Calculated properties

| Formula | Case | Theory | Remark | ¹⁷O quadrupole coupling C_Q (eQV_zz/h) [MHz] |
|---|---|---|---|---|
| glassy InGaZnO₄ | O atom (bonded to 1 In and 3 Zn at 1.97 to 2.09 Å), quenched structure 1, no defects | LAK on r2SCAN geometries | such values missed their lab check; a learned potential made the glass; the sign means little, as η is near 1 | 2.01 |